Crystal & Space group & Functional & Result \\
\hline
CaNiSi2 & Cmcm & r²SCAN & states at the Fermi level per eV per atom of its element (Ca 3d) 0.28; states at the Fermi level per eV per atom of its element (Ni 3d) 0.45; states at the Fermi level per eV per atom of its element (Si 3p) 0.32 \\
Sc5Al2Sn & I4/mcm & r²SCAN & states at the Fermi level per eV per atom of its element (Sc 3d) 0.77; states at the Fermi level per eV per atom of its element (Al 3p) 0.26; states at the Fermi level per eV per atom of its element (Sn 5s) 0.001; states at the Fermi level per eV per atom of its element (Sn 5p) 0.076 \\
ScAu2Zn3 & P6/mmm & r²SCAN & states at the Fermi level per eV per atom of its element (Sc 3d) 0.87; states at the Fermi level per eV per atom of its element (Au 5d) 0.045; states at the Fermi level per eV per atom of its element (Zn 3d) 0.005 \\
HfRhPtIn & F-43m & r²SCAN & states at the Fermi level per eV per atom of its element (Hf 5d) 0.47; states at the Fermi level per eV per atom of its element (Rh 4d) 0.68; states at the Fermi level per eV per atom of its element (Pt 5d) 0.33; states at the Fermi level per eV per atom of its element (In 5s) 0.055; states at the Fermi level per eV per atom of its element (In 5p) 0.32 \\
TiSb & P63/mmc & r²SCAN & states at the Fermi level per eV per atom of its element (Ti 3d) 0.92; states at the Fermi level per eV per atom of its element (Sb 5s) 0.002; states at the Fermi level per eV per atom of its element (Sb 5p) 0.039 \\
Y2Rh3CuSi4 & P-4m2 & r²SCAN & states at the Fermi level per eV per atom of its element (Y 4d) 0.68; states at the Fermi level per eV per atom of its element (Rh 4d) 0.52; states at the Fermi level per eV per atom of its element (Cu 3d) 0.17; states at the Fermi level per eV per atom of its element (Si 3p) 0.39 \\
BaPt5Ga3 & Cmcm & r²SCAN & states at the Fermi level per eV per atom of its element (Ba 5d) 0.30; states at the Fermi level per eV per atom of its element (Pt 5d) 0.25; states at the Fermi level per eV per atom of its element (Ga 4s) 0.057; states at the Fermi level per eV per atom of its element (Ga 4p) 0.32 \\
LaNiAl3 & I4mm & r²SCAN & states at the Fermi level per eV per atom of its element (La 5d) 0.83; states at the Fermi level per eV per atom of its element (La 4f) 0.077; states at the Fermi level per eV per atom of its element (Ni 3d) 0.47; states at the Fermi level per eV per atom of its element (Al 3p) 0.33 \\
Ba3Ga8Sn3 & C2/m & r²SCAN & states at the Fermi level per eV per atom of its element (Ba 5d) 0.32; states at the Fermi level per eV per atom of its element (Ga 4s) 0.073; states at the Fermi level per eV per atom of its element (Ga 4p) 0.27; states at the Fermi level per eV per atom of its element (Sn 5s) 0.058; states at the Fermi level per eV per atom of its element (Sn 5p) 0.21 \\
ScZr2In3 & Cmmm & r²SCAN & states at the Fermi level per eV per atom of its element (Sc 3d) 0.62; states at the Fermi level per eV per atom of its element (Zr 4d) 0.87; states at the Fermi level per eV per atom of its element (In 5s) 0.022; states at the Fermi level per eV per atom of its element (In 5p) 0.18 \\
CoAlOsO6 & P-31c & r2SCAN+U & states at the Fermi level per eV per atom of its element (Co 3d) 0.042; states at the Fermi level per eV per atom of its element (Al 3p) 0.004; states at the Fermi level per eV per atom of its element (Os 5d) 0.21; states at the Fermi level per eV per atom of its element (O 2p) 0.040 \\
Zr2Ti2Co2In5 & P2/m & r²SCAN & states at the Fermi level per eV per atom of its element (Zr 4d) 0.45; states at the Fermi level per eV per atom of its element (Ti 3d) 0.67; states at the Fermi level per eV per atom of its element (Co 3d) 0.28; states at the Fermi level per eV per atom of its element (In 5s) 0.017; states at the Fermi level per eV per atom of its element (In 5p) 0.16 \\
LaPt2Zn3 & C2/m & r²SCAN & states at the Fermi level per eV per atom of its element (La 5d) 0.63; states at the Fermi level per eV per atom of its element (La 4f) 0.093; states at the Fermi level per eV per atom of its element (Pt 5d) 0.19; states at the Fermi level per eV per atom of its element (Zn 3d) 0.007 \\
Pd2Te & Pnma & r²SCAN & states at the Fermi level per eV per atom of its element (Pd 4d) 0.37; states at the Fermi level per eV per atom of its element (Te 5s) 0.054; states at the Fermi level per eV per atom of its element (Te 5p) 0.54 \\
Pd3Ag4Au4 & Amm2 & r²SCAN & states at the Fermi level per eV per atom of its element (Pd 4d) 0.32; states at the Fermi level per eV per atom of its element (Ag 4d) 0.046; states at the Fermi level per eV per atom of its element (Au 5d) 0.073 \\
SrRu2Ga2B & P4/mmm & r²SCAN & states at the Fermi level per eV per atom of its element (Sr 4d) 0.26; states at the Fermi level per eV per atom of its element (Ru 4d) 0.51; states at the Fermi level per eV per atom of its element (Ga 4s) 0.027; states at the Fermi level per eV per atom of its element (Ga 4p) 0.30; states at the Fermi level per eV per atom of its element (B 2p) 0.12 \\